First-principles data

InGaZnO4 in the amorphous state, O atom (of a hydroxyl; neighbours Zn at 2.03 Å (which has 4 O), In at 2.19 Å (5 O), Zn at 2.42 Å (5 O); H at 0.977 Å; 0.98 Å from the defect) at interstitial H (charge +1; as a hydroxyl; nearest metals Ga at 2.3 Å, Zn at 2.5 Å, Zn at 2.5 Å, In at 2.6 Å and Zn at 2.7 Å) by r²SCAN (remark: such values missed their lab check; a learned potential made the glass) -> quadrupole coupling C_Q of ¹⁷O -5.50 MHz, field-gradient asymmetry η 0.81